tetragonal AlCoGa₄ (space group #140), Zn incorporated on the Al sublattice, site fraction 1/4; PET-OMat-S (machine-learned potential); ΔE_sub: 0.3 eV
Ca2Al2O5 (space group Ima2), Ag substituting for Ca, 1 in 8; HSE (remark: doubtful: it includes the strain energy of another functional's geometry); ΔE_sub: 7.3 eV
rhombohedral Ag₃NO₃Se (space group #161), Pt incorporated on the Ag sublattice, site fraction 1/12; MS-PBEl (remark: doubtful: it includes the strain energy of another functional's geometry); ΔE_sub: 1.5 eV
monoclinic MoTa₇ (space group #10), Nb incorporated on the Ta sublattice (site 2 of 4), site fraction 1/28; rev-vdW-DF2 (remark: doubtful: it includes the strain energy of another functional's geometry); ΔE_sub: 0.0 eV
Pd9CuBi2 (space group P4/mmm), Sb substituting for Bi, 1 in 4; optB88-vdW (remark: doubtful: it includes the strain energy of another functional's geometry); ΔE_sub: -0.5 eV
PtS (space group P42/mmc), Si substituting for S, 1 in 16; TPSS (remark: doubtful: it includes the strain energy of another functional's geometry); ΔE_sub: 1.5 eV
rhombohedral BaS₂Tl₂ (space group #166), Cd incorporated on the Tl sublattice, site fraction 1/14; rVV10; ΔE_sub: 0.7 eV
trigonal ordered Hf₀.₄Zr₀.₂Ti₀.₄S₂ (space group #156), Cl incorporated on the S sublattice (site 8 of 10), site fraction 1/30; rVV10; ΔE_sub: -0.2 eV
Sr2AgGa (space group Amm2), K substituting for Sr (next to 4 Ag and 3 Ga), 1 in 12; HSE (remark: doubtful: it includes the strain energy of another functional's geometry); ΔE_sub: 0.9 eV
Mg2ScPd (space group Cmcm), Ti substituting for Sc, 1 in 6; AM05 (remark: doubtful: it includes the strain energy of another functional's geometry); ΔE_sub: 1.1 eV
rhombohedral CHf₆N₅ (space group #148), P incorporated on the N sublattice (site 1 of 3), site fraction 1/20; r2SCAN+SOC (remark: doubtful: it includes the strain energy of another functional's geometry); ΔE_sub: 3.2 eV
Co2AuSi4 (space group R-3m), Li substituting for Au, 1 in 4; rev-vdW-DF2 (remark: doubtful: it includes the strain energy of another functional's geometry); ΔE_sub: 0.2 eV
monoclinic BRu₂Si₂Y₂ (space group #12), C incorporated on the B sublattice, site fraction 1/4; r2SCAN+D3(BJ)-ATM; ΔE_sub: 0.2 eV
monoclinic ordered Ga₀.₅Al₀.₅P₀.₇₅Sb₀.₂₅ (space group #6), Te incorporated on the Sb sublattice, site fraction 1/4; HSE (remark: doubtful: it includes the strain energy of another functional's geometry); ΔE_sub: 0.6 eV
FeSi-type AlPd, Mg incorporated on the Pd sublattice, site fraction 1/16; rVV10 (remark: doubtful: it includes the strain energy of another functional's geometry); ΔE_sub: 1.4 eV
Ir3In7 (space group Im-3m), Ru substituting for Ir, 1 in 12; MACE-MPA-0 (machine-learned potential); ΔE_sub: 0.6 eV
tetragonal HfSe (space group #109), P incorporated on the Se sublattice, site fraction 1/18; GGA-PBEsol; ΔE_sub: -0.2 eV
monoclinic ordered CuIn₀.₇₅Ga₀.₂₅O₂ (space group #10), S incorporated on the O sublattice (site 3 of 4), site fraction 1/16; SevenNet-l3i5 (machine-learned potential); ΔE_sub: 2.4 eV
CdMn2Br6, S substituting for Br in a sheet, 1 in 24; r2SCAN+rVV10; ΔE_sub: 1.7 eV
CaMg3Al8 (space group P3m1), Sn substituting for Al (site 4 of 4), 1 in 24; GGA-PBEsol; ΔE_sub: 0.1 eV
tetragonal AlPt₃ (space group #127), Sb incorporated on the Al sublattice, site fraction 1/8; HSE; ΔE_sub: 1.9 eV
monoclinic O₂Si (space group #12), Pd incorporated on the Si sublattice (site 1 of 2), site fraction 1/12; GGA-PBEsol (remark: doubtful: it relaxed to a cell whose proportions differ from the given one's by over 8%); ΔE_sub: 11.2 eV
MgCd2Te3 (space group Cc), Ga substituting for Cd (site 2 of 2), 1 in 12; r²SCAN (remark: doubtful); ΔE_sub: 1.3 eV
Ta2WVS8 (space group P3m1), P substituting for S (site 6 of 8), 1 in 24; r²SCAN (remark: doubtful: it includes the strain energy of another functional's geometry); ΔE_sub: 1.8 eV
rhombohedral AgAu₂Mg₄Rh (space group #166), Cd incorporated on the Mg sublattice (next to 3 Ag, 4 Au, 6 Mg and 1 Rh), site fraction 1/16; HSE; ΔE_sub: 0.5 eV
delta′-NTi₂, Au incorporated on the Ti sublattice, site fraction 1/20; optB88-vdW (remark: doubtful: it includes the strain energy of another functional's geometry); ΔE_sub: 3.3 eV
tetragonal GePd₉Ti₂ (space group #123), Au incorporated on the Pd sublattice (site 3 of 4), site fraction 1/36; r²SCAN; ΔE_sub: 0.4 eV
Sc10Ge3Te3 (space group P31m), Al substituting for Ge, 1 in 9; GGA-PBEsol; ΔE_sub: 1.3 eV
tetragonal CaCuO₂ (space group #123), Ag incorporated on the Ca sublattice, site fraction 1/8; SOGGA; ΔE_sub: 6.6 eV
SrIn2SnO6 (space group R3), Ba substituting for Sr, 1 in 4; SevenNet-l3i5+D3(BJ) (machine-learned potential); ΔE_sub: 0.7 eV
Heusler Co₂FeGa, Si incorporated on the Co sublattice, site fraction 1/16; r2SCAN+rVV10; ΔE_sub: 1.0 eV
tetragonal ordered Ga₀.₇₅Al₀.₂₅Sb (space group #115), Cd incorporated on the Ga sublattice (site 1 of 2), site fraction 1/12; PET-OMAD-S (machine-learned potential); ΔE_sub: 0.6 eV